Compound & Space group & Case & experiment & Theory & Remark & Result \\
\hline
CuNi3Pt12 & #123 & - & - & HSE06 & doubtful & enthalpy of formation -0.21 eV atom⁻¹ \\
TaCs2OCl5 & #107 & neutral native cesium interstitial, 36-atom cell & - & r²SCAN+D3(BJ) & doubtful & total spin moment per cell 0.039 μ_B; maximum site-projected spin moment 0.153 μ_B \\
ordered Hf0.5Zr0.5Ni6Sb & #139 & - & - & PBEsol & - & DOS within ~0.4 eV of E_F 0.532 states/eV per atom; HfNi6Sb–ZrNi6Sb mixing energy (P4/mmm endmembers as reference) 0.209 meV/atom \\
Zr2N & P-3m1 & neutral H interstitial, 27-atom cell & - & r²SCAN+SOC & - & DOS within ~0.4 eV of E_F 0.662 states/eV per atom \\
InPdPtLa & #187 & (11-20) surface, 6.9 Å film & - & optB88-vdW & - & DOS within ~0.2 eV of E_F 0.579 states/eV per atom \\
In2S3 & #36 & freestanding sheet, 2 layers & - & r²SCAN-L & - & VBM depth below vacuum 6.72 eV \\
Pd2CoGeSb7 & #1 & - & - & PBEsol & - & DOS within ~0.4 eV of E_F 0.411 states/eV per atom \\
Ga2MgSiN4 & #121 & (100) surface, 9.1 Å film & - & HSE06 & - & calculated smallest direct gap 0.989 eV \\
BaRuP & P4/nmm & (101) surface, 11.2 Å film & - & PBEsol & - & E_vac − E_F 3.17 eV \\
brownmillerite Al2Ca2O5 & - & cadmium-on-aluminum substitution (4-fold site), 1 in 8 & - & r²SCAN0 & - & calculated width of the largest electronic gap close to E_F 4.189 eV; calculated E_LUMO − E_HOMO 0.626 eV; total spin moment per cell 1 μ_B; maximum site-projected spin moment 0.271 μ_B \\
Al4InAu3Ca2 & #115 & neutral vacant gold site (4-fold site), 30-atom cell & - & r²SCAN+SOC & - & DOS within ~0.4 eV of E_F 0.408 states/eV per atom \\
MoPt2Cu & P4/mmm & - & - & PBEsol & - & DOS within ~0.4 eV of E_F 0.585 states/eV per atom \\
ordered PbSe0.25Te0.25S0.5 & #65 & - & - & SevenNet-0 (machine-learned potential) & - & enthalpy of formation -0.49 eV atom⁻¹ \\
CdSe & #59 & (100) surface, 8.6 Å film & CdSe (P63mc): electron affinity 4.95 eV (approximate value) & PBEsol & - & electron affinity χ 4.38 eV \\
Ga2NiFe4 & #166 & neutral vacant gallium site, 28-atom cell & - & PBEsol & - & DOS within ~0.4 eV of E_F 0.734 states/eV per atom; spin polarization ratio near the Fermi energy -4.46 %; total spin moment per cell 33.49 μ_B; maximum site-projected spin moment 2.270 μ_B \\
SnSi & P21 & - & - & r²SCAN+rVV10 & doubtful: it includes the strain energy of another functional's geometry & ΔE_mix vs. P43212 Si and P43212 Sn 117.9 meV/atom \\